DFT results

With ωB97M-V//ωB97X-D3(BJ), we obtain for gaseous SbCl2(NEtMe) (name: dichloro(ethylmethylamido)antimony) a N 2p share of the orbital emptied by vertical ionization of 68 %, a H 1s share of the orbital emptied by vertical ionization of 12 %, a C 2p share of the orbital emptied by vertical ionization of 8 %, a Cl 3p share of the orbital emptied by vertical ionization of 6 % and a root-mean-square radius of the orbital emptied by vertical ionization of 1.7 Å.
With ωB97M-V//ωB97X-D3(BJ), we obtain for gaseous Zr(NHMe)(NMe2)3 (name: tris(dimethylamido)(methylamido)zirconium) a N 2p share of the orbital emptied by vertical ionization of 75 %, a H 1s share of the orbital emptied by vertical ionization of 18 % and a root-mean-square radius of the orbital emptied by vertical ionization of 2.1 Å.